First-principles data

With r2SCAN, we obtain for AgCd2GaSe4 in I-4 a calculated electronic band gap of 0.76 eV. As measured, AgCd2GaSe4 (phase not stated) has a band gap of 1.7 eV (293 K, approximate value).
With HISS, we obtain for Ta3Cr in Immm a calculated electronic band gap of 0.00 eV.
With DSH, we obtain for Bi7AsS12 in Pm a calculated electronic band gap of 1.77 eV.
With Hartree-Fock, we obtain for Mg3AsClI2 in Pm a calculated electronic band gap of 7.98 eV.